Computed values

With HSE06, we obtain for an O vacancy near the interface of GeO2 on Ge(110) (4.4 Å into the amorphous GeO2 from interface 1, at a site bonded to 2 Ge) (remark: one site in one model; one charge is only metastable; this method missed its lab check) a (+2/0) charge transition level above the Ge VBM of -0.52 eV, a (+2/0) charge transition level below the CBM of Ge of 1.19 eV, a (+2/0) charge transition level above the a-GeO$_{2}$ VBM of 2.75 eV, a thermodynamic transition level (+2/0), energy below the conduction band minimum of amorphous GeO$_{2}$ of 2.44 eV, a (+1/0) charge transition level above the Ge VBM of -1.14 eV and a (+1/0) charge transition level below the CBM of Ge of 1.81 eV.
Calculations on polar orthorhombic (Pca21) ZrO2 with Zn on 6.25% of the cation sites and W on 6.25% of the cation sites (stress-free, one quasi-random Zr28Zn2W2O64 cell, single domain, axis 1 the long one and 3 along the polarization as counted from fluorite) with LDA (remark: not checked against measurements) yield a piezoelectric tensor component d$_{33}$ of -3.3 pm/V, a piezoelectric tensor component d$_{31}$ of -2.4 pm/V, a piezoelectric tensor component d$_{32}$ of -2.7 pm/V, a piezoelectric tensor component d$_{15}$ of -2.3 pm/V, a piezoelectric tensor component d$_{24}$ of 10.2 pm/V and an effective piezoelectric coefficient d33,f of a clamped film along c of -5.04 pm/V.
With PBEsol on HSE06 geometries, we obtain for antisite nitrogen on the oxygen sublattice neighboring substitutional carbon on the nitrogen site ($\mathrm{N_{O}}$–$\mathrm{C_{N}}$) in sinoite (disilicon dinitride oxide) (charge -1, spin 1/2, about C1 symmetry, nucleus: Si with 4 N at 1.62 to 1.77 Å, 4.38 Å from the atom with the most spin) a N↑ − N↓ in the atom's Voronoi cell of 0.013 electrons.
Calculations on 5-layer MoSe$_{2}$ with AbA BcB AbA CaC AbA stacking (registry given bottom first, anions in caps) with rev-vdW-DF2 with spin-orbit coupling (remark: not checked against measurements) yield a theoretical energy band gap of 0.9 eV.
With HISS, we obtain for interstitial C near the interface of amorphous Al2O3 on amorphous InGaZn4O7 (5.7 Å into the amorphous InGaZn4O7 from interface 2, bonded to 3 O at charge +4, bonded to 1 In + 2 O at charge +2) (remark: one site in one model; shallow levels aren't counted; includes a wider rearrangement of the stack; its depth differs with its charge) a stable charge state q at E$_{F}$ = E$_{V}$ (amorphous InGaZn$_{4}$O$_{7}$) of 4 e and a stable charge q with the Fermi energy at the amorphous InGaZn$_{4}$O$_{7}$ conduction-band edge of 2 e.
With PBEsol on r2SCAN geometries, we obtain for substitutional tantalum on the niobium site ($\mathrm{Ta_{Nb}}$) in niobium trialuminide (I4/mmm) (remark: not checked against measurements) a solution energy of Ta relative to bulk Ta and bulk Nb of 0.41 eV.
Calculations on Pt on Si's site next to Sb on Si's site in diamond cubic Si (Fd-3m) (charge 0, spin 1/2, about Cs symmetry, nucleus: Si with 4 Si at 2.35 to 2.36 Å, 5.91 Å from the atom with the most spin, mean of 2 alike) with r2SCAN on HSE06 geometries (remark: the isotropic part lacks core polarization) yield an isotropic ²⁹Si hyperfine parameter A$_{iso}$ of -28.5 MHz and an anisotropic ²⁹Si hyperfine constant b (A∥ = a + 2b) of -3.91 MHz.
Calculations on the band of the symmetric Ru-O stretch of O bonded to Pt and Ru (one mode per cell) at the reacting site after the step RuO4 → RuO3* + O* on clean Pt(111) (cell area 1.1 nm²) with rev-vdW-DF2 (remark: the product may have lower forms) yield a mean length of the bonds involved in the stretch of 1.792 angstrom.
Calculations on an O atom (bonded to 2 In and 2 Zn at 1.95 to 2.37 Å) in non-crystalline In-Zn oxide of metal composition In:Zn = 1:5 (defect-free quenched configuration #4) with LAK on r2SCAN geometries (remark: such values missed their lab check; a learned potential made the glass) yield a ¹⁷O C_Q of -2.01 MHz.
Calculations on polar o-HfO$_{2}$ with 6.25% of the cations replaced by Mg and 3.12% of the O sites left vacant as compensation (single-domain (001) epitaxial film at -2% in-plane biaxial strain, single Hf$_{30}$Mg$_{2}$O$_{62}$ SQS, 1 ∥ long axis, 3 ∥ polarization defined relative to the fluorite phase) with r2SCAN+rVV10 (remark: not checked against measurements) yield an elastic stiffness constant C$_{44}$ of 75 GPa, an elastic stiffness constant C$_{55}$ of 88 GPa and an elastic stiffness constant C$_{66}$ of 122 GPa.
Calculations on wurtzite Zn0.67Mg0.33O with Ti on 4.17% of the cation sites and compensating vacancies on 4.17% of the cation sites (stress-free, one quasi-random Zn28Mg16Ti2O48 cell, uniform polarization reversal through the layered hexagonal structure) with LDA (remark: not checked against measurements) yield a polarization reversal barrier of 12.7 meV per formula unit, a relative energy of the reversed state (initial state = 0, dopants not redistributed) of -6.6 meV per formula unit and a P$_{s}$ along c (ΔP/2) of 70.9 μC cm⁻².
Calculations on an H atom (neighbours Zn at 1.66 Å (which has 3 O), Zn at 1.72 Å (5 O); nearest O at 2.39 and 2.65 Å) at interstitial H (charge -1; as H on metal; nearest metals Zn at 1.7 Å, Zn at 1.7 Å, Zn at 2.6 Å, Zn at 2.7 Å and Zn at 2.9 Å) in non-crystalline In-Zn oxide of metal composition In:Zn = 1:2 with r²SCAN (remark: such values missed their lab check, which had only other elements; a learned potential made the glass; usually not the lowest form at this charge; includes a lasting rearrangement of the glass) yield a ²H C_Q of -0.039 MHz and an electric-field-gradient (EFG) asymmetry η of 0.85.
With optB88-vdW//rev-vdW-DF2, we obtain for cyclo[CCHCH(O)CHCH]* + O* → cyclo[CCCHCH(O)CH]* + OH* on Ir(100) (remark: not checked against measurements) a Δ$_{r}$E for separately adsorbed species of -0.08 eV.
With rev-vdW-DF2//r2SCAN+rVV10, we obtain for the reaction Sn-O-H* + Ti(OMe)4 → Sn-O-Ti(OMe)3* + MeOH (next cycle's ligand exchange; following O-H* + SnCl4 → O-SnCl3* + HCl and then O-SnCl3* + H2O → O-SnCl2(OH)* + HCl and then O-SnCl2(OH)* + H2O → O-SnCl(OH)2* + HCl and then O-SnCl(OH)2* + H2O → O-Sn(OH)3* + HCl; the grafted Sn is bonded to one O and one OH of the surface) on α-cristobalite SiO2(101) with 4.9 single silanols per nm² (1.63 nm² cell) (remark: not checked against measurements; other bonds change too; the starting surface has a lower form) a reaction energy from separated reactants to separated products of -0.32 eV, an E(adsorbed products before desorption) − E(separated reactants) of -1.31 eV and a gaseous product desorption energy of 0.99 eV.
Calculations on an ordered alloy with Ge on 1 of 8 In sites in InP (F-43m) (neutral In7GeP8 cell of symmetry F-43m, in tension along [111], other stresses relaxed) with r²SCAN yield a deformation energy ΔE at 15% strain in tension of 141.2 meV per atom, a deformation energy ΔE at 17.5% strain in tension of 183.9 meV per atom and a deformation energy ΔE at 20% strain in tension of 227.1 meV per atom.
Calculations on SiCl$_{4}$ on EtCp-covered Ni/Si-terminated NiSi(111) (1.9 EtCp per nm²) (surface cell area 1.54 nm²) with r2SCAN+rVV10//rev-vdW-DF2 (remark: the same calculation in rev-vdW-DF2 missed its lab check on clean surfaces) yield a surface binding energy of the adsorbate, E$_{b}$ (negative if bound) of -0.47 eV.
With LDA, we obtain for GaN (wurtzite), Zn content 8.33% and Si content 8.33% of cation sites ((0001) epitaxial film, +2% biaxial strain, alloy modeled by one Ga$_{40}$Zn$_{4}$Si$_{4}$N$_{48}$ SQS, polarization reversal of 48 formula units along the lowest path found without constraints) (remark: not checked against measurements) a polarization reversal barrier of 100.0 meV per formula unit.
Calculations on an N atom (bonded to 2 H and C, and to Mo of the surface; donating an H bond to O) of intact adsorbed (3-aminopropyl)triethoxysilane on clean Mo(110) (0.65 nm⁻² coverage) with r2SCAN on r2SCAN+rVV10 geometries yield a ground-state QTAIM charge of N of -1.26 e, a N Bader charge (core-hole state, incl. hole charge) of -1.31 e and an extra electrons in the adsorbate's Bader volumes with the core hole relative to the ground state (overestimate of charge transfer) of 0.51.
With HSE06, we obtain for substitutional copper on the lanthanum site ($\mathrm{Cu_{La}}$) in A-lanthana (charge +1, spin 1/2, about C1 symmetry, nucleus: La with 7 O at 2.33 to 2.78 Å, 2.78 Å from the atom with the most spin) (remark: a lower, rearranged state exists; the isotropic part lacks core polarization) an A$_{iso}$(¹³⁹La) of -12.3 MHz and a lanthanum-139 axial hyperfine parameter b (with A∥ = a + 2b) of -1.05 MHz.
With LAK ΔSCF on r2SCAN geometries, we obtain for an O atom (neighbours Ga at 1.87 Å (which has 4 O), Zn at 1.96 Å (4 O), Zn at 2.04 Å (5 O), Zn at 2.08 Å (4 O)) in amorphous In-Ga-Zn oxide (In:Ga:Zn = 5:1:3) (defect-free, quenched sample 5) (remark: not checked against measurements; a learned potential made the glass) an O 1s core-level shift (CLS) from the mean O binding energy in the pristine film of 0.70 eV.
Calculations on substitutional gallium on the zinc site neighboring substitutional silver on the zinc site ($\mathrm{Ga_{Zn}}$–$\mathrm{Ag_{Zn}}$) in zinc oxide (ground-state structure at each charge state q) with HSE06 (remark: not checked against measurements) yield a CTL (+1/0) referenced to the valence band edge, cell volume changed hydrostatically by -1.5% of 0.792 eV, a CTL (+1/0) referenced to the valence band edge, cell volume changed hydrostatically by +1.5% of 0.790 eV, a thermodynamic transition level ε(+1/0) relative to the valence band maximum under +2% biaxial strain in the (001) plane of 0.914 eV, a CTL (+1/0) from the valence band edge at -1% strain, [100] uniaxial loading, most favourable orientation of 0.768 eV and a CTL (+1/0) from the valence band edge at +1% strain, [100] uniaxial loading, most favourable orientation of 0.810 eV.
Calculations on In(OH)$_{2}$(H$_{2}$O)–SbH$_{2}$ + H$_{3}$O⁺(aq) (In–Sb acid hydrolysis, InSb cluster model) (hydrolytic pathway, 1 M etchant, 3 added explicit waters) with ωB97M-V/C-PCM//B3LYP-D4 (remark: this method missed its lab check; the metal has fewer neighbors than in many solids, so may react far more easily than its film; the metal may hold too few waters; ωB97M-V's barriers on metals are below measured ones) yield an overall free-energy barrier ΔG‡ (25 °C, largest climb from the reactants or any earlier minimum) of 153.0 kJ/mol and a lg(k/s⁻¹) per bond from Eyring theory at 25 °C and c(etchant) = 1 mol/L of -14.0.
With HSE06 ΔSCF on r2SCAN geometries, we obtain for substitutional indium on the cadmium site ($\mathrm{In_{Cd}}$) in cadmium telluride (charge +1, atom: Te with 1 In at 2.83 Å and 3 Cd at 2.89 Å, 2.8 Å from the defect) (remark: such values missed their lab check, which had only other elements) a ΔBE(Te 3d) vs. defect-free bulk of 0.56 eV.
With rev-vdW-DF2//r2SCAN+rVV10, we obtain for the reaction Zr* + 4 F* + 3 H(Me2amd)(g) → Zr vacancy + ZrF(Me2amd)3(g) + 3 HF(g) (Me2amd = N,N'-dimethylacetamidinate) at a top Zr atom (originally bonded to 6 F) on β-ZrF4(-111) (1.80 nm² cell) (remark: r2SCAN+rVV10 missed its lab check on which materials etch) a total reaction energy per atom removed of 3.50 eV.